Calculated properties

We ran PBEsol on the band of the O-H stretch of weakly hydrogen-bonded OH bonded to Si (the higher in wavenumber of 2 such; one mode per cell) at the reacting site before the step O-SiMe3* + AlMe2(OiPr) → O-AlMe(OiPr)* + SiMe4 (earlier: SiMe3(NMe2) binds at O-H and loses NMe2 as HNMe2) on α-cristobalite SiO₂(101) surface with 4.9 single silanol groups per nm² (in-plane cell area of 1.6 nm²) (remark: such values missed their lab check in r2SCAN+rVV10) and found that its harmonic wavenumber is 3601 cm-1. When gaseous SnH(SiH3) (name: hydrido(silyl)tin) is calculated with binary-encounter-Bethe (BEB) theory on G0W0 levels//ωB97X-D3(BJ) (remark: not checked against measurements), the electron energy at the peak of the ionization cross section is 50 eV. We ran HISS on a vacancy of Ti in rutile TiO2 [P42/mnm] (net spin 0 μB at charge -2 and 1 μB at charge -3, in a metastable form at charge -3) (remark: one charge is never the lowest (negative U); depends on the cell's size; the host also self-traps holes; such values missed their lab check) and found that its vertical emission energy if radiative (hole capture at charge -3) is 2.22 eV. When Co(CO)₃(NO)* → Co(CO)₃* + NO* on Al/Co-terminated CoAl(110) with 17.6 Co/nm² preadsorbed (in-plane cell area 0.91 nm²) is calculated with optB88-vdW//rev-vdW-DF2 (remark: the same calculation in rev-vdW-DF2 missed its lab check on clean surfaces' barriers; no saddle was found on the path; the clean surface's value is doubtful), the energy of the proposed path's top less that on the clean surface, both relative to the gas is -0.36 eV. When Pd4 adsorbed on single-layer 1T-HfS₂ (unreacted adsorbed state) is calculated with HSE06+D3(BJ)//r2SCAN+rVV10 (remark: the same calculation in r2SCAN+rVV10 missed its lab check), the energy of the heaped or upright form less the flat-lying form is 1.53 eV. We ran r2SCAN+rVV10 on polar orthorhombic (Pca21) Hf₀.₅Zr₀.₅O₂ with Tm on 12.5% of the cation sites and compensating vacancies on 3.12% of the O sites (0 GPa, Hf₁₄Zr₁₄Tm₄O₆₂ quasirandom supercell, single configuration, single domain, 1-axis on the long axis, 3-axis on the polarization vector as defined from cubic fluorite) (remark: functionals disagree widely) and found that its clamped-ion piezoelectric constant e33 is 0.50 C/m² and its internal-strain part of the piezoelectric constant e33 is -1.19 C/m². When SrZrO₃ perovskite with 1 Zr on Sr sites and 1 strontium vacancy per 8 f.u. (lowest-energy arrangement found, fully relaxed cell, space group Pmm2, pseudocubic a ≤ b ≤ c) is calculated with LDA (remark: the same calculation in r2SCAN+rVV10 missed its lab check; the cell is polar, so this may be a frozen ferroelectric's response), the soft-mode frequency along a is 39 cm-1, the soft-mode frequency along b is 85 cm-1, the soft-mode frequency along c is 198 cm-1, the soft-mode share of the ionic permittivity along a is 0.51, the soft-mode share of the ionic permittivity along b is 0.12 and the soft-mode share of the ionic permittivity along c is 0.21. We ran PBEsol ΔSCF on r2SCAN+rVV10 geometries on a surface O atom (bonded to 2 Hf, and to Sn of the adsorbate; 0.6 Å below the adsorbate-free surface's top heavy atom) beside the adsorbed product of the step O-H* + O-Sn(NMe2)3* → (O)2Sn(NMe2)2* + HNMe2 (earlier: Sn(NMe2)4 binds at O-H and loses NMe2 as HNMe2) on hydroxylated (1̄11) surface of monoclinic HfO₂ with 2.3 terminal and 2.3 bridging OH groups per nm² (surface concentration Γ = 0.76 nm⁻²) (remark: its lab check passed, but had no case like this; the product may have lower forms) and found that its core-level O 1s binding energy (from the vacuum level of the adsorbate-free surface, calibrated to one measured line) is 535.66 eV and its core-level O 1s binding-energy shift (relative to the substrate's own line) is 0.32 eV. We ran optB86b-vdW on r2SCAN geometries on Mg solute in niobium trialuminide (NbAl₃) [I4/mmm] (element-rich limits at μi = μi(pure element) or where a vacancy formation energy reaches zero, other compounds neglected) (remark: the same calculation in r2SCAN missed its lab check) and found that its equilibrium activation energy of diffusion by Al vacancies, from its most stable site (Nb-rich) is 2.60 eV and its equilibrium activation energy of diffusion by Al vacancies, from its most stable site (Al-rich) is 3.16 eV. We ran r2SCAN on interstitial H (charge -1; with two electrons trapped on metals) in amorphous mixed oxide of indium, gallium and zinc in the atomic proportions 2:1:3 (remark: not checked against measurements; a learned potential made the glass; with the core hole its sign may differ; most sites may ionize in a larger cell; some sites aren't minima in HSE06; most sites include a lasting rearrangement of the glass; most sites are probably less stable than at charge +1) and found that its scatter (1σ) of the initial-state O 1s binding-energy shift (among 29 sites, each averaged over the O other than a hydroxyl's within 4 Å of the defect, relative to the same atoms without it) is 0.10 eV. When Br solute atom in the [001]-tilt Σ5 (310) symmetric grain boundary of bcc Mo (solute concentration at the boundary of 1 atom/0.78 nm²) is calculated with r2SCAN (remark: not checked against measurements), the free-surface segregation energy from a substitutional site in bulk Mo (negative if bound) (solute at its most stable site on either fracture surface) is -6.66 eV. When Ge on Zn's site with added H near the interface of amorphous HfO2 on amorphous InGaZn4O7 (1.7 Å into the amorphous InGaZn4O7 from interface 1) is calculated with r2SCAN (remark: one site in one model; binding against interstitial H probably comes from the glass's unlike sites, not an attraction; not checked against measurements), the binding energy (positive if bound) relative to interstitial H 5.8 Å into the amorphous InGaZn4O7 (Fermi level at mid-gap of amorphous InGaZn4O7) is 0.46 eV. When an O atom (neighbours Ga at 1.83 Å (which has 4 O), Zn at 1.94 Å (4 O), In at 2.11 Å (5 O); 3.02 Å from the defect) at an O vacancy (charge +2; the missing O was bonded to 1 In, 2 Ga and 1 Zn; nearest metals Ga at 2.1 Å, Ga at 2.3 Å, In at 2.7 Å, Ga at 3.0 Å and Zn at 3.0 Å) in amorphous mixed oxide of indium, gallium and zinc in the atomic proportions 2:1:1 is calculated with r2SCAN ΔSCF (remark: not checked against measurements; a learned potential made the glass; includes a lasting rearrangement of the glass; without the cell's charged background, about 0.2 eV higher per unit of positive charge), the core-level O 1s binding-energy shift (relative to its element's mean in the defect-free film) is 0.36 eV. When an O atom (bonded to 3 In; to 4 In without the defect; 2.44 Å from the defect) at an O vacancy (charge 0; the missing O was bonded to 3 In; nearest metals In at 1.6 Å, In at 1.8 Å, In at 2.3 Å, Ga at 3.6 Å and In at 3.8 Å) in In-Ga-O in the amorphous phase (In:Ga at. ratio 3:1) is calculated with HSE06 on r2SCAN geometries (remark: such values missed their lab check; a learned potential made the glass), the quadrupole coupling C_Q of ¹⁷O is 4.88 MHz. We ran harmonic transition-state theory on optB88-vdW//rev-vdW-DF2 on Al(CH₃CH(CH₂)CH₃)3* + ZrI₄* → Al(CH₃CH(CH₂)CH₃)3I* + ZrI₃* at the Al-terminated D0_23-type ZrAl₃(110) surface (remark: the same calculation in rev-vdW-DF2 missed its lab check on barriers; an adsorbate has partly split; only an estimate, as no saddle converged; a reactant or product has no intact minimum) and found that its log10 of the backward rate constant in s⁻¹ (300 °C, per site at unit coverages) is 6.3. We ran r2SCAN+rVV10 on an O atom (bonded to H and C, and to Ru of the surface; donating an H bond to O) of intact adsorbed 2,2,6,6-tetramethyl-3,5-heptanedione (enol) on bare Ru(0001) (coverage 0.63 per nm²) and found that its bond length O-H is 1.02 Å, its bond length O-C is 1.43 Å, its bond length O-Ru (to the surface) is 2.31 Å, its hydrogen-bond length from H to its acceptor (donated to O) is 1.51 Å and its height above the adsorbate-free surface's top heavy atom is 2.2 Å. When substitutional S on the Zn site at a perfect screw dislocation in zinc monosulfide (ZnS) [F4̄3m] (Burgers vector 1/2⟨110⟩, line along ⟨110⟩, core structure: shuffle set, in the middle of a six-membered ring, one defect per 15.2 Å of line) is calculated with r2SCAN (remark: not checked against measurements), the transition level above the bulk valence band (+1/0, at the core) is 0.16 eV, the transition level above the bulk valence band (0/-2, at the core) is 1.13 eV, the transition level above the bulk valence band (+1/0, in the bulk) is 0.29 eV, the transition level above the bulk valence band (0/-1, in the bulk) is 1.50 eV and the transition level above the bulk valence band (-1/-2, in the bulk) is 1.82 eV. We ran HSE06 on C_N in boron nitride (BN) [F4̄3m] (μ_tot(q = +1) = 0 μB, μ_tot(q = 0) = 1 μB) (remark: such energies were too low in their lab check) and found that its vertical emission energy if radiative (electron capture at charge +1) is 4.45 eV and its vertical photoionization energy (hole release from charge +1) is 1.34 eV. When the etch step *Ti + *OH + HF(g) + NH3(g) → *Ti-F + H2O(g) + NH3(g) (HF turning OH into H2O, with NH3 as the proton's relay, with its F going to Ti) on hydroxylated tetragonal SrTiO3(001), SrO-ended, with 3.3 OH that bridge two Sr and 3.3 lattice OH per nm² (1.21 nm² cell) is calculated with RPBE//r2SCAN+rVV10 (remark: not checked against measurements; a better way to the gas may need less; a higher saddle may lie on the way; the saddle covers only a later part of the step; the surface is metastable, as it has a lower form), the overall barrier (largest rise from any state to a later one, desorption included) is 1.38 eV. When the gas-phase ion-pair formation e⁻ + CoCp(SMe2) → Co(SMe2)⁺ + Cp⁻ + e⁻ is calculated with PBE0-D3(BJ)//ωB97X-D3(BJ) (remark: not checked against measurements), the thermochemical threshold energy at 0 K is 7.56 eV. When the first-formed intermediate in the aqueous reaction of HF₂⁻ with the SiGe model cluster Si(GeH₃)(OH)₂-GeH₃ that breaks the silicon–germanium bond (6 further explicit waters, etchant at 1 mol/L, associative path; at this point: adduct) is calculated with B3LYP-D4/C-PCM, the Si-Ge distance (bond to the leaving group) is 2.420 Å, the Si-F distance (new bond) is 1.808 Å and the angle between the new bond and the bond to the leaving group is 85 degrees. When GaN (P63mc) with Ti on 6.25% of the Ga sites (2.7×10²¹ cm⁻³) (periodic array of neutral dopants, at the undoped r2SCAN lattice, site symmetry m, no spin-orbit coupling) is calculated with LAK on r2SCAN geometries (remark: not checked against measurements; another form is close in energy, and other methods may prefer it; dopant states pin the Fermi level, so the carrier count is an estimate), the shift of the valence band edge on doping (aligned at the host's cores) is -0.108 eV, the spectral weight kept by the valence band edge is 87 %, the share of the valence band edge on Ti is 0.8 %, the spin splitting of the valence band edge (minority minus majority) is 0.005 eV, the shift of the conduction band edge on doping (aligned at the host's cores) is 0.100 eV and the spectral weight kept by the conduction band edge is 96 %. When substitutional N on the O site near the interface of Al₂O₃ on Al₀.₂₅Ga₀.₇₅N(0001) (amorphous Al₂O₃ on Al₀.₂₅Ga₀.₇₅N(0001) (Ga face), interface no. 1, 2.8 Å from the interface into the Al₂O₃, site with 4 Al nearest neighbours) is calculated with TASK (remark: one site in one model; a metastable level in HSE06; the glass itself may hold the carrier; the same calculation in HSE06 missed its lab check), the transition level above valence band of Al0.25Ga0.75N (0/-1) is 0.20 eV. When Au on Ti's site in Pb2ZrTiO6 [R3m] is calculated with DD-RSH-CAM (remark: spin-orbit coupling matters here, and is left out; less sure for a partly filled d or f shell), the transition level above valence band (+1/-1) is 1.35 eV, the transition level below conduction band (+1/-1) is 3.07 eV, the transition level above valence band (-1/-3) is 1.54 eV and the transition level below conduction band (-1/-3) is 2.87 eV. When the Zr_Al–Nᵢ complex in wurtzite aluminium nitride [P6₃mc] (charge -1, spin 1/2, about C1 symmetry, nucleus: Al with 4 N at 1.76 to 1.91 Å, 3.36 Å from the atom with the most spin) is calculated with DD-PBE0 on HSE06 geometries (remark: this charge is never the stable one; the isotropic part lacks core polarization), the isotropic ²⁷Al hyperfine coupling a is -17.9 MHz and the axial ²⁷Al hyperfine coupling b (A∥ = a + 2b) is 1.56 MHz. We ran HSE06 on r2SCAN geometries on an H atom (of a hydroxyl; nearest O at 1.004 and 1.68 Å; its O has Zn at 1.94 Å (which has 5 O), In at 2.05 Å (6 O), In at 2.52 Å (6 O)) at interstitial H (charge -1; as a hydroxyl; nearest metals Ga at 2.3 Å, Zn at 2.5 Å, In at 2.6 Å, Ga at 3.1 Å and In at 3.1 Å) in amorphous mixed oxide of indium, gallium and zinc in the atomic proportions 2:3:1 (remark: such values missed their lab check, which had only other elements; a learned potential made the glass; metals trap two of the electrons, and in HSE06 such forms are almost never as stable as charge +1; includes a lasting rearrangement of the glass) and found that its quadrupole coupling C_Q of ²H is 0.180 MHz and its field-gradient asymmetry η is 0.05. We ran r2SCAN on Ni_Y in cubic yttrium sesquioxide (Y sublattice position coordinated by 6 O atoms, mean separation 2.28 Å, total spin magnetization 1 μB (charge state -2), 0 μB (charge state -3), metastable state of the -3 defect) (remark: it has rearranged away from the named sites; a lower electronic state was found; such barriers missed their lab check, and real ones can be far lower) and found that its classical capture barrier from the configuration-coordinate curves (electron capture at charge -2) is 0.34 eV and its Marcus capture barrier (electron capture at charge -2) is 0.27 eV. We ran r2SCAN+rVV10 on polar orthorhombic (Pca21) HfO₂ with Gd on 6.25% of the cation sites and compensating vacancies on 1.56% of the O sites (film constrained in plane to the (001) net of the polar phase, biaxially strained by +3%, own lowest-energy orientation, alloy modeled by one Hf₃₀Gd₂O₆₃ SQS) (remark: not checked against measurements; 4f levels left out) and found that its calculated band gap (counting any defect levels) is 3.92 eV. We ran r2SCAN+rVV10 on rock salt ZnO with In on 8.33% of the cation sites and compensating vacancies on 4.17% of the cation sites (stress-free, one quasi-random Zn42In4O48 cell) (remark: not checked against measurements) and found that its lattice constant a is 4.289 Å. When H₂_ads + I_ads -> HI_ads + H_ads on Mo₅Si₃(110) (Si-terminated) is calculated with harmonic transition-state theory on rev-vdW-DF2 (remark: this method missed its lab check on barriers), the log10 of the forward rate constant in s⁻¹ (200 °C, per site at unit coverages) is -4.5, the log10 of the forward rate constant in s⁻¹ (300 °C, per site at unit coverages) is -2.1, the log10 of the forward rate constant in s⁻¹ (400 °C, per site at unit coverages) is -0.3 and the log10 of the backward rate constant in s⁻¹ (300 °C, per site at unit coverages) is 9.6. We ran RPBE ΔSCF on r2SCAN+rVV10 geometries on a surface Ti atom (bonded to 5 N, and to Co and C of the adsorbate; 0.3 Å above the adsorbate-free surface's top heavy atom) beside the adsorbed product of the step CoCp(CO)2 → Co(C5H5)(CO)* + CO* on bare (100) face of TiN (surface concentration Γ = 0.86 nm⁻²) (remark: its lab check passed, but had no case like this; its calibration, in a metal, may not carry over; the product may have lower forms) and found that its core-level Ti 2p3/2 binding energy (from the Fermi level, calibrated to one measured line) is 455.06 eV. We ran harmonic transition-state theory on rev-vdW-DF2 on RhCl(PF₃)₂(ads) → Rh(PF₃)₂(ads) + Cl(ads) on Rh(111) at a CH₃ precoverage of 6.4 nm⁻² (in-plane cell area 1.57 nm²) (remark: this method missed its lab check on clean surfaces' barriers; the saddle has no imaginary mode on a rigid slab; any barrier to entering the layer is left out; may be too fast, as any rise to the separated fragments isn't counted) and found that its log10 of the reaction probability per collision from the gas (300 °C, if the layer doesn't block it) is 0.0.